Simulation summary

compound, space group, method, result
GeGaBiSe, P3m1, BEEF-vdW, second-order elastic constant C33 18.04 GPa; second-order elastic constant C44 8.38 GPa; Poisson's ratio from the Hill-averaged bulk and shear moduli 0.256
NbW2MoTe8, P3m1, rVV10, second-order elastic constant C33 48.74 GPa; second-order elastic constant C44 15.66 GPa; Poisson's ratio from the Hill-averaged bulk and shear moduli 0.239
TiGaBr6, R-3, DFT (LDA), second-order elastic constant C33 74.75 GPa; second-order elastic constant C44 27.91 GPa; Poisson's ratio from the Hill-averaged bulk and shear moduli 0.232; longitudinal sound speed in the polycrystalline material 3.689 km s⁻¹; transverse wave speed c_T in a polycrystalline solid 2.178 km s⁻¹; Debye temperature (elastic) 246.6 K
BaMgO2, P4/mmm, DFT-r2SCAN, second-order elastic constant C33 174.6 GPa; second-order elastic constant C44 52.84 GPa; Poisson's ratio from the Hill-averaged bulk and shear moduli 0.271; longitudinal sound speed in the polycrystalline material 5.783 km s⁻¹; transverse wave speed c_T in a polycrystalline solid 3.244 km s⁻¹; Debye temperature (elastic) 420.4 K